When a neutral Se_Te center (site 2 of 3) in a sheet of Sb4SeTe5 (periodic cell with 20 atoms) is calculated with HSE06@PBE (remark: doubtful), the conduction band minimum below the vacuum level is 4.38 eV.

We ran WC on an isolated sheet of AsClInLu (remark: doubtful) and found that its conduction band minimum below the vacuum level is 3.33 eV.

When the (001) surface of Ruddlesden-Popper Ba2ZrO4 (space group I4/mmm) (6.7 Å film) is calculated with vdW-DF-cx, the conduction band minimum below the vacuum level is 0.39 eV.

We ran HSE06 on a neutral V_Se center (next to 2 Bi and 1 Sc) in a sheet of BiSScSeTe (periodic cell with 20 atoms) (remark: doubtful) and found that its conduction band minimum below the vacuum level is 4.56 eV.

When a t-lanthanum vanadate(100) slab (film thickness 11.3 Å) is calculated with WC, the conduction band minimum below the vacuum level is 4.09 eV.

We ran PBE on a sheet of HgSO4 and found that its conduction band minimum below the vacuum level is 5.23 eV.

When a sheet of Hf2Se3S is calculated with HSE06, the conduction band minimum below the vacuum level is 4.86 eV.

When a (010)-oriented surface of tantalum(V) oxide (Ta2O5) (space group Pmmn) (film thickness 19.5 Å) is calculated with revPBE, the conduction band minimum below the vacuum level is 4.42 eV. In the lab, Ta2O5 (phase not stated) shows an electron affinity of 3.3 eV.

When the (001) surface of SrLaI4 (space group C2/c) (12.4 Å film) is calculated with PBE, the conduction band minimum below the vacuum level is 2.42 eV.

When an Al3Ga2Sb5(100) slab (space group C2) (film thickness 14.6 Å) is calculated with r2SCAN+rVV10, the conduction band minimum below the vacuum level is 4.21 eV.

When the (11-20) surface of GaAl4P5 (space group R3m) (5.8 Å film) is calculated with PBE+D4, the conduction band minimum below the vacuum level is 5.29 eV.

When a HT-clinoenstatite magnesium metasilicate(001) slab (film thickness 9.9 Å) is calculated with PBEsol, the conduction band minimum below the vacuum level is 3.36 eV.

We ran PBEsol on an isolated sheet of SeTeW (remark: doubtful) and found that its conduction band minimum below the vacuum level is 3.86 eV.

We ran PBEsol+D3(BJ) on an isolated sheet of BiInSe3 (space group R3m) (1L nanosheet) (remark: doubtful) and found that its conduction band minimum below the vacuum level is 5.04 eV.

We ran PBE on the (100) surface of Ga2AlSb3 (space group Imm2) (8.8 Å film) and found that its conduction band minimum below the vacuum level is 3.94 eV.

We ran r2SCAN on the (001) surface of V4GaS8 (space group F-43m) (4.8 Å film) (remark: doubtful) and found that its conduction band minimum below the vacuum level is 5.06 eV.

When a (001)-oriented surface of karrooite (magnesium dititanate) (film thickness 9.9 Å) is calculated with PBE, the conduction band minimum below the vacuum level is 3.81 eV.

We ran PBE on a hexagonal germanium oxide(0001) slab (film thickness 11.6 Å) and found that its conduction band minimum below the vacuum level is 4.98 eV.

When a Ge2SiSn(11-20) slab (space group P3m1) (4.1 Å film with H-terminated surfaces) is calculated with r2SCAN, the conduction band minimum below the vacuum level is 2.74 eV.

We ran LDA on a sheet of PbBr2 (space group P63mc) (1 layer) and found that its conduction band minimum below the vacuum level is 4.64 eV.

We ran PBEsol on a GeO4Sn(100) slab (space group P-42_1m) (film thickness 4.6 Å) and found that its conduction band minimum below the vacuum level is 5.88 eV.

When a (010) slab of lead(II) telluride (PbTe) (thickness: approx. 8 Å) is calculated with HSEsol, the conduction band minimum below the vacuum level is 4.12 eV.

When an isolated sheet of Mo3S8W (space group Pm) (thickness of 2 layers) is calculated with HSE06@PBE (remark: doubtful), the conduction band minimum below the vacuum level is 3.70 eV.

When a (100)-oriented surface of zirconium oxide (ZrO2) (space group C2/m) (film thickness 19.0 Å) is calculated with LDA, the conduction band minimum below the vacuum level is 3.04 eV. As measured, ZrO2 (phase not stated) has an electron affinity of 2.5 eV.